orthorhombic Cu10InLa (space group Pmmm), neutral Cu monovacancy (site 3 of 5), 24-atom supercell | r2SCAN | DOS within ~0.4 eV of E_F 0.392 states/eV per atom
rock-salt AsIn | r2SCAN | DOS within ~0.4 eV of E_F 0.530 states/eV per atom
orthorhombic Cu5Pd5Y2 (space group Pmmm) | mBEEF | DOS within ~0.4 eV of E_F 0.318 states/eV per atom
trigonal Al3Ca3Sn2Zn (space group P31m), Ge-for-Sn substitution, 1-in-12 replacement | HSE06 | DOS within ~0.4 eV of E_F 0.288 states/eV per atom
monoclinic HfNTi (space group C2/m) | r2SCAN | DOS within ~0.4 eV of E_F 0.629 states/eV per atom
TaW6Mo (space group Cmmm) | r2SCAN | DOS within ~0.4 eV of E_F 0.376 states/eV per atom
tetragonal Rh4Si3Sr (space group P4/mmm) | r²SCAN+D3(BJ)+SOC | DOS within ~0.4 eV of E_F 0.353 states/eV per atom
orthorhombic CoPtRuTa (space group Pmmm), Ni-for-Co substitution, 1-in-8 replacement | PBEsol | DOS within ~0.4 eV of E_F 0.762 states/eV per atom
tetragonal Mg4SrY3 (space group P4/mmm) | WC | DOS within ~0.4 eV of E_F 1.031 states/eV per atom
monoclinic C4N4TaZr7 (space group Pm) | HSE06 | DOS within ~0.4 eV of E_F 0.240 states/eV per atom
cubic F6Fr2W (space group Fm-3m) | M11-L | DOS within ~0.4 eV of E_F 0.935 states/eV per atom
tetragonal Ca2Cu3Ga4In (space group P-4m2), Ge-for-In substitution, 1-in-4 replacement | optPBE-vdW | DOS within ~0.4 eV of E_F 0.382 states/eV per atom
rhombohedral Al6Ti7 (space group R-3m), neutral Ti-on-Al antisite defect, 52-atom supercell | PBEsol | DOS within ~0.4 eV of E_F 0.903 states/eV per atom
rhombohedral C4Nb2TaV (space group R-3m), B-for-C substitution (next to 3 Nb and 3 Ta), 1-in-16 replacement | PBEsol (remark: doubtful: the cell isn't fully relaxed) | DOS within ~0.4 eV of E_F 0.409 states/eV per atom
RuS, neutral S monovacancy in a sheet, 36-atom supercell | WC | DOS within ~0.4 eV of E_F 0.544 states/eV per atom
Fe2CoPt (space group I-4m2), neutral Fe vacancy (site 2 of 2), 36-atom cell | PBEsol | DOS within ~0.4 eV of E_F 1.112 states/eV per atom | spin polarization ratio near the Fermi energy -34.50 % | total spin moment per cell 63.17 μ_B | maximum spin magnetic moment on a single atom 2.782 μ_B
monoclinic ordered TaWSe3.5Te0.5 (space group Pm) | LDA | DOS within ~0.4 eV of E_F 0.495 states/eV per atom
tetragonal Mg5Pt3 (space group I4/mcm) | N12 | DOS within ~0.4 eV of E_F 0.371 states/eV per atom
AgInBi (space group F-43m), neutral Ag-on-In antisite, 24-atom cell | PBEsol (remark: doubtful) | DOS within ~0.4 eV of E_F 0.496 states/eV per atom
triclinic ordered Hf1.5Zr0.5Fe2Cu (space group P1) | HSE06 | DOS within ~0.4 eV of E_F 0.492 states/eV per atom
MgSc4RuGa2 (space group R-3m) | r²SCAN+rVV10 | DOS within ~0.4 eV of E_F 0.421 states/eV per atom
cubic BaBi4In (space group F-43m), Mg-for-In substitution, 1-in-4 replacement | r2SCAN (remark: doubtful) | DOS within ~0.4 eV of E_F 0.561 states/eV per atom
rhombohedral Ca2In3Rh (space group R-3m), neutral Ca-on-Rh antisite defect, 24-atom supercell | r²SCAN+SOC | DOS within ~0.4 eV of E_F 0.473 states/eV per atom
tetragonal Cu2SiTe4 (space group I-42m) | r2SCAN | DOS within ~0.4 eV of E_F 0.597 states/eV per atom